Computed values

chlorinated rutile TiO2(110), with 2.6 terminal Cl and 2.6 bridging Cl per nm², Br atom (bonded to Ti of the surface; accepting an H bond from O) of reacted HBr (split into Br (on Ti) and H (on O)), adsorbed at a surface density of 0.87 × 10¹⁴ per cm²
functional: r2SCAN ΔSCF on r2SCAN+rVV10 geometries
remark: its lab check passed, but had no case like this; other products may be lower
Br 3d5/2 binding energy (referenced to the vacuum level of the adsorbate-free surface, calibrated to one measured line): 74.41 eV